Q: What does harmonic transition-state theory on rev-vdW-DF2 give for Ru(PF$_2$)$_2$(PF$_3$)$_2$* → Ru(PF$_2$)$_2$(PF$_3$)* + PF$_3$* on Ru(0001) (remark: this method missed its lab check on barriers; a ligand is bound by another atom than usual)?
A: The log10 k$_b$ (s⁻¹ per site, unit coverages) at 300 °C is 3.1.